Calculated properties

Na2ZnGeCl6 in R3 / PET-OMAD-S (machine-learned potential) / lowest optical phonon at the zone centre (negative if imaginary): 35.98 cm⁻¹